Computed values

Crystal  Symmetry  System  Method  Remark  Result
rhombohedral ordered MgSe₀.₅Te₀.₅  R-3m, rhombohedral  uniaxial [1-100] strain of +1%  optB88-vdW  -  energy relative to the unstrained cell 0.656 meV/atom; uniaxial stress, positive in tension 0.859 GPa
trigonal Pb₃S₄Se₂Sn₃  P3m1, trigonal  uniaxial [0001] strain of -1%  LAK  doubtful: it relaxed to a cell whose proportions differ from the given one's by over 8%  energy relative to the unstrained cell 0.183 meV/atom; uniaxial stress, positive in tension -0.178 GPa
tetragonal ordered W₀.₅Mo₀.₅Pt₂  P4/mmm, tetragonal  uniaxial [001] strain of +2.4%  OFR2  doubtful  energy relative to the unstrained cell 7.951 meV/atom
cubic C₃GeSi₄  P-43m, cubic  +3% biaxial strain parallel to (001)  LDA  -  energy relative to the unstrained cell 20.96 meV/atom; mean in-plane stress, positive in tension 8.879 GPa